Calculated properties

Compound, System, Method, Remark, Quadrupole coupling C_Q of ¹⁷O [MHz]
a-InGaZnO4 obtained at a quenching rate of 3 K ps⁻¹, "O atom (bonded to 1 In, 1 Ga and 1 Zn; 2.74 Å from the defect) at interstitial H (charge +1; as a hydroxyl; nearest metals In at 2.6 Å, Zn at 2.6 Å, In at 2.6 Å, Ga at 2.7 Å and Zn at 2.9 Å)", LAK on r²SCAN geometries, such values missed their lab check; a learned potential made the glass; includes a lasting rearrangement of the glass, 4.67